## S3TeW2 (space group P3m1, trigonal)
LDA results
remark: doubtful: it includes the strain energy of another functional's geometry
E_form: -0.8 eV atom⁻¹

## Tl2As2SnS6 (space group P-3)
PW91 results
E_form: -0.3 eV atom⁻¹

## HgSeSnTe (space group Ima2, orthorhombic)
PBE results
E_form: -0.1 eV atom⁻¹

## Mo4S3Te5 (space group P3m1, trigonal)
rev-vdW-DF2 results
E_form: -0.5 eV atom⁻¹

## Mg4O16V6W (space group I-43m, cubic)
PBE+U results
E_form: -2.5 eV atom⁻¹

## Au2Pr2Sn (space group P4/mbm, tetragonal)
PBEsol results
E_form: -0.8 eV atom⁻¹

## CuNiTi2 (space group P2_1/m, monoclinic)
PET-OMat-S (machine-learned potential) results
E_form: -0.2 eV atom⁻¹

## Ag2F6NaNi (space group P1, triclinic)
PBE+U results
E_form: -2.0 eV atom⁻¹

## Li2Se2V (space group P-4m2, tetragonal)
SevenNet-l3i5 (machine-learned potential) results
E_form: -0.8 eV atom⁻¹

## Ge2NiPd2Si (space group P-4m2, tetragonal)
LDA results
remark: doubtful: it includes the strain energy of another functional's geometry
E_form: -0.4 eV atom⁻¹

## TaNbS5 (space group Pm)
LDA results
remark: doubtful: it includes the strain energy of another functional's geometry
E_form: -0.7 eV atom⁻¹

## Ge2HfSi2Ta3 (space group Pm, monoclinic)
PET-MAD-S 1.6 (machine-learned potential) results
E_form: -0.4 eV atom⁻¹

## Pb2ZnTe3 (space group I4/mmm)
PBE results
E_form: -0.3 eV atom⁻¹

## CdSe (space group Fm-3m)
LDA results
E_form: -0.4 eV atom⁻¹
lab value: CdSe (α, P63mc): formation enthalpy -143.1 kJ/mol, or -0.74157 eV/atom (298 K)

## BiCu2Sn (space group P-6m2, hexagonal)
PET-OMat-S (machine-learned potential) results
E_form: 0.1 eV atom⁻¹

## BaHfIr6Si4 (space group P6/mmm, hexagonal)
r²SCAN results
remark: doubtful: it includes the strain energy of another functional's geometry
E_form: -0.6 eV atom⁻¹

## wurtzite indium(III) antimonide, initial structure: wurtzite
PET-MAD-S 1.6 (machine-learned potential) results
E_form: -0.2 eV atom⁻¹
lab value: InSb (F-43m): formation enthalpy -30.5 kJ/mol (298.15 K)

## PbCaSn2O6 (space group P4/mmm)
PBEsol results
E_form: -1.8 eV atom⁻¹

## sodium antimonate (space group R3c, rhombohedral)
PBE results
E_form: -1.5 eV atom⁻¹

## Al2O6ScY (space group P-3m1, trigonal)
PBEsol results
E_form: -3.4 eV atom⁻¹

## InSc2 (space group P6_3/mmc, hexagonal)
AM05 results
E_form: -0.4 eV atom⁻¹

## alpha-cristobalite SiO2 (space group P41212)
RPBE results
remark: doubtful: it includes the strain energy of another functional's geometry
E_form: -2.7 eV atom⁻¹
lab value: formation enthalpy -216.9 kcal/mol (α-cristobalite, 298 K)

## Mo3Ti (space group Fm-3m, cubic)
PET-OMat-S (machine-learned potential) results
E_form: -0.1 eV atom⁻¹

## NbO8Ru2V (space group Pm, monoclinic)
r²SCAN results
remark: doubtful: it includes the strain energy of another functional's geometry
E_form: -2.0 eV atom⁻¹